First-principles data

r²SCAN gives lead diselenide (PbSe2) in I4/mcm, tetragonal (uniaxially strained by +0.75% along [100]) an energy relative to the unstrained cell of 0.108 meV/atom and a uniaxial stress, positive in tension of 0.166 GPa. GGA-PBEsol gives CuNiGe3O8 in Cm, monoclinic (-1.5% biaxial strain parallel to (100)) (remark: doubtful: two programs disagree under PBEsol) an energy relative to the unstrained cell of 5.973 meV/atom.